## β-silicon nitride, iron interstitial (Fe_i), charge 0, spin 1, about S6 symmetry, nucleus: N with 3 Si at 1.73 Å, 3.3 Å from the atom with the most spin, mean of 6 alike
r2SCAN on HSE06 geometries results
remark: in a test radical the isotropic part was over 25% off the all-electron value
isotropic ¹⁴N hfcc: -1.89 MHz
dipolar hyperfine coupling T of ¹⁴N (A∥ = A_iso + 2T): 0.11 MHz